formula; system; method; result
reactant complex of the gas-phase protolysis MoCp2Cl2 + HCOOH → Mo(HCOO)CpCl2 + CpH; singlet state; ωB97X-D3(BJ); "Mo-C distance (bond that the reaction breaks) 2.23 Å; Mo-C Mayer bond order (bond that the reaction breaks) 2.54; H-O distance (bond that the reaction breaks) 1.00 Å; H-O Mayer bond order (bond that the reaction breaks) 0.86; Mo-O distance (bond that the reaction forms) 4.04 Å; Mo-O Mayer bond order (bond that the reaction forms) 0.00"
transition state of the gas-phase protolysis Mo(CH2CHCH2)Cp(CO)2 + H2O2 → Mo(OOH)Cp(CO)2 + CH3CHCH2; singlet-state reaction; ωB97X-D3(BJ); "Mo-C distance (breaking bond) 2.43 Å; Mo-C Mayer bond order (breaking bond) 0.82; H-O distance (breaking bond) 1.22 Å; H-O Mayer bond order (breaking bond) 0.41; Mo-O distance (forming bond) 2.14 Å; Mo-O Mayer bond order (forming bond) 0.43"
reactant complex of the gas-phase ligand exchange MoCp(CO)2(NO) + Al(CH3)3 → Mo(CH3)(CO)2(NO) + Al(CH3)2Cp; singlet state; ωB97X-D3(BJ); "Mo-C distance (bond that the reaction breaks) 2.33 Å; Mo-C Mayer bond order (bond that the reaction breaks) 1.88; Al-C distance (bond that the reaction breaks) 1.98 Å; Al-C Mayer bond order (bond that the reaction breaks) 1.02; Mo-C distance (bond that the reaction forms) 4.09 Å; Mo-C Mayer bond order (bond that the reaction forms) 0.00"